Simulation summary

| compound | symmetry | case | functional | remark | result |
|---|---|---|---|---|---|
| Ag2ClBr | Fmm2 | (100) surface, 5.6 Å film | HSE06 | - | electron affinity (EA) 3.6 eV |
| Mg3Ir2PtIn3 | P-62m, #189 | (10-10)-oriented surface, 19.7 Å thick film | r²SCAN | - | WF 4.1 eV |
| MgZn2SSe2 | P3m1, #156 | (11-20)-oriented surface, 8.0 Å thick film | r²SCAN | - | ionization potential (IP) 6.2 eV |
| Sc2NbB6 | P6/mmm | - | HSE06 | - | formation energy from the elements -1.0 eV atom⁻¹ |
| Ag9In2Bi | P4/mmm, #123 | neutral interstitial In (In(i)), 24-atom supercell, elemental reference states | r²SCAN | doubtful: the cell, or its vacuum, may be too small for this result | formation enthalpy 1.9 eV |
| CdAt2 | P-3m1, #164 | two-dimensional structure, 3 ML | HSE06+D3 | - | average nearest-neighbour interatomic distance 3.087 Å; out-of-plane distance between the outermost atoms 18.05 Å; average spacing between adjacent layers 7.243 Å |
| Ti3Sn | Pm-3m, #221 | Al at the Sn position (Al(Sn)), 1/8 substitution | HISS | - | average DOS within approximately ±0.4 eV of the Fermi level 0.793 states/eV per atom |
| ScPd4Au5 | P-1, #2 | (001)-oriented surface, 12.1 Å thick film | MACE-MPA-0 (machine-learned potential) | - | specific surface energy 1.1 J/m2 |
| SnSi4C | Imm2, #44 | (100)-oriented surface, 5.4 Å thick film | LDA | - | WF 5.0 eV |
| SrCaO2 | P4/mmm, #123 | (110)-oriented surface, 22.3 Å thick film | r²SCAN | - | ionization potential (IP) 3.8 eV |
| Y2CrPt3Si4 | P-4m2, #115 | neutral Pt vacancy (V(Pt)) (5-fold site), 30-atom host supercell | r²SCAN | - | average DOS within approximately ±0.4 eV of the Fermi level 0.350 states/eV per atom; spin polarisation near the Fermi level -1.67 %; net spin magnetic moment per cell 8.239 Bohr magnetons; maximum site-projected spin moment 2.879 Bohr magnetons |
| Zr8N2O | C2/m, #12 | (010)-oriented surface, 11.5 Å thick film | r²SCAN | - | average DOS within approximately ±0.2 eV of the Fermi level 0.713 states/eV per atom |
| Pb2Bi2S3Po2 | P-3m1, #164 | neutral S vacancy (V(S)) (next to 3 Bi and 3 Pb), 36-atom host supercell | HSE06 | - | calculated width of the largest electronic gap close to EF 0.378 eV; calculated energy separation between the highest filled and lowest empty states 0.301 eV |
| Hf3ZrC2N2 | R3m | - | r²SCAN | - | average DOS within approximately ±0.4 eV of the Fermi level 0.220 states/eV per atom |
| Rb2As3 | Fmmm, #69 | neutral interstitial As (As(i)), 30-atom supercell, As-rich conditions | LDA | doubtful: it includes the strain energy of another functional's geometry | formation enthalpy 0.8 eV |
| Ta2CN | Cmc21, #36 | (110)-oriented surface, 12.4 Å thick film | r2SCAN+SOC | - | average DOS within approximately ±0.2 eV of the Fermi level 0.433 states/eV per atom |